Calculated properties

ordered GaTe₀.₅Se₀.₅ (P6₃mc, hexagonal), freestanding sheet, 3 ML by DFT (LDA) → mean electron effective mass 0.14 electron masses
MgHgZnCdS₄ (Cm, monoclinic) by MS-B86bl → mean electron effective mass 0.16 electron masses
Rb2CaZn2Se3S (Cm) by DFT-PBEsol → mean electron effective mass 0.23 electron masses
MgCd3Se4 (P-43m) by DFT-PBEsol → mean electron effective mass 0.09 electron masses
MgCd2SSe2 (P3m1) by HISS+SOC → mean electron effective mass 0.23 electron masses
InAl4P2As3 (Imm2) by TASK → mean electron effective mass 0.39 electron masses
LiCdHgGaTe4 (I-4) by TASK → mean electron effective mass 0.18 electron masses
Pb₁₂S₁₀TeSe (C2/m, monoclinic) by HLE16 (remark: doubtful) → mean electron effective mass 0.25 electron masses
Pb5S3SeTe (Imm2) by hybrid DFT (HSE06) (remark: doubtful) → mean electron effective mass 0.17 electron masses
Na₂LiRh₃S₆ (R-3, rhombohedral) by r2SCAN+rVV10 → mean electron effective mass 0.41 electron masses
BiSb₃S₃Te₃ (Pm, monoclinic) by r2SCAN+D3(BJ) (remark: doubtful: the gap is so narrow that the bands may be inverted) → mean electron effective mass 0.21 electron masses
CaHfIrGa (F-43m, cubic) by r2SCAN+SOC (remark: doubtful) → mean electron effective mass 0.64 electron masses
Zn₂GaPN₄ (I-4, tetragonal) by DFT (LDA) → mean electron effective mass 0.31 electron masses
ordered Hf₀.₇₅Zr₀.₂₅Se₂ (P1, triclinic) by DFT-PBEsol → mean electron effective mass 0.55 electron masses
Ca₂MgS₃ (Immm, orthorhombic) by optB88-vdW (remark: doubtful) → mean electron effective mass 0.45 electron masses
BiSO3F (P21/m) by hybrid DFT (HSE06) → mean electron effective mass 0.66 electron masses